Computed values

Calculations on MoOI₂ adsorbed on the Mo (110) facet with rev-vdW-DF2 (remark: some starts fell apart, so it may be short-lived) yield a nearest-neighbor distance from adsorbate Mo to surface Mo of 2.37 Å, a d_min(I–Mo), adsorbate I to surface Mo of 2.82 Å, a d_min(O–Mo), adsorbate O to surface Mo of 2.08 Å, a max. Mo-I bond length (adsorbate) of 3.27 Å and a Mo–O bond length in the adsorbate of 2.22 Å.